Within DFT-r2SCAN, tetragonal O6 Pt1 Si2 in P42/mnm is found to have a crystal density of 7.29 g/cm3, an E_hull (compound itself excluded from the hull) of 144 meV atom⁻¹ and a cohesive energy (E_coh) of 5.64 eV atom⁻¹. Within DFT-r2SCAN, rhombohedral Fe9 Hf2 Th1 in R-3m is found to have a crystal density of 10.23 g/cm3, an E_hull (compound itself excluded from the hull) of 5 meV atom⁻¹, a cohesive energy (E_coh) of 5.18 eV atom⁻¹ and a D(EF) of 0.55 per eV per atom. Within DFT-r2SCAN, monoclinic ordered Sn0.125Ge0.875P2 in Pm is found to have an atomic volume of 23.1 Å³/atom. Within DFT-r2SCAN, Mg2Zn2SiN4 in Pbca is found to have a calculated band-gap energy of 1.55 eV.